Formula, Space group, Case, Theory, Remark, Result
a-In–Ga–Zn–O with cation ratio In:Ga:Zn = 4:2:3, -, "O atom (bonded to 2 Ga and 1 Zn; 2.69 Å from the defect) at interstitial H (charge -1; as H on metal; nearest metals In at 1.8 Å, Ga at 2.3 Å, Ga at 2.7 Å, Zn at 2.8 Å and Zn at 3.0 Å)", DFT (r2SCAN), such values missed their lab check; a learned potential made the glass; usually not the lowest form at this charge, quadrupole coupling C_Q of ¹⁷O 5.52 MHz; field-gradient asymmetry η 0.40
InGaZnO₄ quenched into the amorphous state at 270 K ps⁻¹, -, "In atom (with a share of the trapped electrons; neighbours O at 2.15, 2.19, 2.33 and 2.42 Å; nearest metal Zn at 2.72 Å; 2.77 Å from the defect) at an O vacancy holding one H (charge -1; as H on metal; the missing O was bonded to 2 In and 2 Ga; nearest metals Ga at 2.1 Å, In at 2.4 Å, Ga at 2.4 Å, In at 2.8 Å and In at 3.2 Å)", r²SCAN ΔSCF, "not checked against measurements; a learned potential made the glass; it may ionize in a larger cell; metals trap two of the electrons, and in HSE06 such forms are almost never as stable as charge +1; includes a lasting rearrangement of the glass; without the cell's charged background, about 0.2 eV higher per unit of positive charge", core-level In 3d binding-energy shift (relative to its element's mean in the defect-free film) -0.56 eV
aluminium nitride (AlN), -, "B at an interstitial site (Bᵢ), charge state +1, free-carrier scattering neglected, defect concentration 1 × 10²⁰ cm⁻³", HSE06 (partly with r²SCAN force constants) + T-matrix and Boltzmann transport, the same calculation in r2SCAN missed its lab check on dopants that give free carriers; the defect's scattering is probably a little low, mean phonon-defect scattering rate from the force-constant change alone (2 THz) 0.54 ns⁻¹; mean phonon-defect scattering rate from the force-constant change alone (3 THz) 3.4 ns⁻¹; mean phonon-defect scattering rate from the force-constant change alone (4 THz) 16 ns⁻¹; mean phonon-defect scattering rate from the force-constant change alone (6 THz) 210 ns⁻¹; mean phonon-defect scattering rate from the force-constant change alone (8 THz) 120 ns⁻¹; mean phonon-defect scattering rate from the force-constant change alone (12 THz) 93 ns⁻¹
non-crystalline Si₃N₄ with 4.3 surface NH₂ and 4.3 surface NH per square nanometer, -, "diethyl disulfide adsorbed, supercell area of 1.16 nm²", r²SCAN+rVV10, not checked against measurements; one patch of a glass that a learned potential made; the slab has a lower form, molecular adsorption energy (negative if bound) -0.73 eV
"adsorbed SiH₂Cl on NiSi(111) (mixed Ni/Si termination, CH₂CHCH₂ precoverage 1.7 nm⁻²)", -, A = 1.16 nm², optB88-vdW//rev-vdW-DF2, the same calculation in rev-vdW-DF2 missed its lab check on clean surfaces, "formation energy (against SiH4(g), HCl(g) and H2(g)) -1.86 eV; change in adsorption energy from the clean surface (positive if weaker) -0.04 eV"
SiH(CH3)2 adsorbed on Ir(111), -, -, RPBE//rev-vdW-DF2, "the same calculation in rev-vdW-DF2 missed its lab check; some starts fell apart, so it may be short-lived", "formation energy (against CH4(g), SiH4(g) and H2(g)) 0.16 eV"
dissociation of WF₃Cl₃ into WF₃Cl₂ and Cl in the gas phase, -, -, CCSD(T)//ωB97X-D3(BJ), not checked against measurements; some of this molecule's thresholds have a large triples correction, bond dissociation energy at 0 K 2.59 eV
the 180° domain wall on (11-20) in wurtzite Al0.667Mg0.167Ti0.167N, -, "the armchair inversion boundary, one random arrangement of 240 sites", HSE06 on r²SCAN+rVV10 geometries, not checked against measurements, "wall energy 240 mJ/m²; mean barrier for the wall to move one step, held flat 157 mJ/m²"
hydroxyl-covered (0001) face of alpha-Al₂O₃ bearing 15.3 bridged OH groups per square nanometre, -, "C atom (bonded to H, 2 C and Mg; one of 5 alike) of intact adsorbed MgCp2, coverage 0.73 × 10¹⁴ cm⁻²", r²SCAN+rVV10, "partly dissociated, with a bond stretched by over 18%", bond length C-H 1.08 Å; bond length C-C 1.41 Å; bond length C-Mg 2.44 Å; height above the adsorbate-free surface's top heavy atom 3.6 Å
bare Si(100) in the p(2×2) buckled-dimer reconstruction, -, "B atom (in B2H6; bonded to 4 H) of reacted B2H6 (rearranged), coverage 0.85 × 10¹⁴ cm⁻²", r²SCAN ΔSCF on r²SCAN+rVV10 geometries, not checked against measurements; other products may be lower, core-level B 1s binding-energy shift (relative to B bonded to 4 H and B in gaseous B2H6) -2.57 eV; initial-state part of the B 1s shift (relative to B bonded to 4 H and B in gaseous B2H6) 0.22 eV; final-state (screening) part of the B 1s shift (relative to B bonded to 4 H and B in gaseous B2H6) -2.79 eV
gaseous Ta(NMe2)3, -, -, ωB97M-V//PBE0-D3(BJ), -, ground-state spin multiplicity 1
gas-phase reaction [AlEt3]2 → 2 AlEt3, -, -, r²SCAN-D4//PBE0-D3(BJ), -, dissociation enthalpy at 298 K 101.9 kJ/mol
single-silanol-terminated (101) surface of α-cristobalite SiO₂ with a hydroxyl density of 4.9 nm⁻², -, "etch step (*O)3Si(OH) + H3PO4(g) → (*O)2Si(OH)(OPO(OH)2) + *OH (H3PO4 breaking the Si-O back bond), in-plane cell area of 1.63 nm²", r²SCAN+rVV10, so low a frequency is only rough, lower bound on the transition state's imaginary frequency 67 cm-1
the reaction CHCHCHCCHO* + O* → CHCHCHCCO* + OH* on Cu(111), -, -, harmonic transition-state theory on r²SCAN+rVV10//rev-vdW-DF2, the same calculation in rev-vdW-DF2 missed its lab check on barriers, "log10 of the forward rate constant in s⁻¹ (200 °C, per site at unit coverages) 0.4; log10 of the forward rate constant in s⁻¹ (300 °C, per site at unit coverages) 2.7; log10 of the forward rate constant in s⁻¹ (400 °C, per site at unit coverages) 4.4; log10 of the backward rate constant in s⁻¹ (300 °C, per site at unit coverages) 0.0"
reaction Mo(C6H6)2* → Mo(cyclo[CCHCHCHCHCH])(C6H6)* + H* on Mo(110) precovered with 1.1 C6H6 per nm², -, A = 1.75 nm², optB88-vdW//rev-vdW-DF2, the same calculation in rev-vdW-DF2 missed its lab check on clean surfaces' barriers, "activation barrier from the adsorbed reactant 0.82 eV; energy of the transition state less that on the clean surface, both relative to the gas 0.38 eV"
Al(Me-amd)(CH3)2 adsorbed on Rh(111), -, "Me-amd: N,N'-dimethylacetamidinate", detailed balance with unit sticking on r²SCAN+rVV10//rev-vdW-DF2, "the same calculation in rev-vdW-DF2 missed its lab check on binding energies; some starts fell apart, so it may be short-lived; the slab's lower magnetic state isn't used", log10 of the desorption rate constant in s⁻¹ (200 °C) -10.1; log10 of the desorption rate constant in s⁻¹ (300 °C) -4.6; log10 of the desorption rate constant in s⁻¹ (400 °C) -0.8
C54 titanium disilicide, Fddd, Al atom occupying a Si lattice site (AlSi), DFT-PBEsol, not checked against measurements, change in formation energy at a hydrostatic volume change of -1.5% 51 meV; change in formation energy at a hydrostatic volume change of +1.5% -50 meV; change in formation energy at -2% biaxial strain in the (001) plane 92 meV; change in formation energy at +2% biaxial strain in the (001) plane -82 meV; change in formation energy at -1% strain under uniaxial stress along [100] 22 meV; change in formation energy at +1% strain under uniaxial stress along [100] -22 meV
"wz-Al₀.₇₅Sc₀.₂₅N:Mg,Si with 4.17% Mg and 4.17% Si as percentages of all cation sites", -, "relaxed lattice parameters and positions (zero stress), one Al₃₂Sc₁₂Si₂Mg₂N₄₈ SQS, no configurational averaging", r²SCAN+rVV10, -, mean Born effective charge of Al (perpendicular to c) 2.61 e; mean Born effective charge of Al (along c) 2.74 e; mean Born effective charge of Si (perpendicular to c) 3.23 e; mean Born effective charge of Si (along c) 3.28 e; mean Born effective charge of Sc (perpendicular to c) 2.98 e; mean Born effective charge of Sc (along c) 3.25 e
the aqueous cleavage of the Si-N bond of Si(OH)3-NH2 (a cluster model of silicon nitride) by water (helped by HF), -, "3 further explicit waters, etchant at 1 mol/L, associative path", LC-ωPBE-D3(BJ)/SMD//B3LYP-D4, "this method missed its lab check; another path, with a much lower barrier, may be taken instead; ωB97M-V's Si-N barriers are far below those from measured etch rates", "Gibbs energy barrier at 25 °C (largest rise from the reactants or any minimum reached first) 16.9 kJ/mol; log10 of the Eyring rate per bond in s⁻¹ (25 °C, 1 mol/L of etchant) 9.8"
wurtzite GaN, P63mc, "F on N's site next to a vacancy of Ga, charge 0, spin 1/2, about C1 symmetry, nucleus: Ga with 4 N at 1.94 to 1.95 Å, 4.74 Å from the atom with the most spin", DD-PBE0 on HSE06 geometries, -, quadrupole coupling eQVzz/h of ⁶⁹Ga 1.41 MHz; net spin on the atom (in its Voronoi cell) 0.003 electrons
"fluorinated rutile GeO2(110), with 5.6 terminal F and 5.6 bridging F per nm²", -, "etch step *GeF2 + HF(g) → *GeF2-F + H (on 1 O) (HF splitting its H-F bond), at a site with one Ge that starts bonded to O at 1.84, O at 1.84, O at 1.86, O at 1.86, F at 1.92 and F at 1.92 Å, 1.07 nm² cell", rev-vdW-DF2//r²SCAN+rVV10, not checked against measurements; other bonds change too; sensitive to the slab's thickness, activation barrier (from the adsorbed state) 2.11 eV; transition-state energy (relative to the separated reactants) 1.84 eV
polar orthorhombic (Pca21) ZrO2 with Sc on 6.25% of the cation sites and compensating vacancies on 1.56% of the O sites, -, "clamped to the polar phase's (111) plane at -1% biaxial strain, in its own lowest orientation, one quasi-random Zr30Sc2O63 cell", DFT-PBEsol, not checked against measurements, energy relative to the polar Pca21 film -0.7 meV per formula unit
the reaction H2* + F* → HF* + H* on Al-terminated RuAl(100), -, -, r²SCAN+rVV10//rev-vdW-DF2, not checked against measurements, reaction energy (each species adsorbed separately) 1.65 eV
"Pca2₁ ZrO₂ with 3.12% Ba on cation sites, compensated by vacancies on 1.56% of O sites", -, "(001)-oriented film at -3% epitaxial strain, biaxial, one Zr₃₁BaO₆₃ special quasirandom structure, uniform switching through the Pbcm phase, oxygen ions passing through the cation planes", DFT (r2SCAN), the same calculation in r2SCAN+rVV10 missed its lab check; real films switch at far lower fields, intrinsic coercive field from the path's steepest slope (forward) 17.1 MV/cm; intrinsic coercive field from the path's steepest slope (backward) 15.0 MV/cm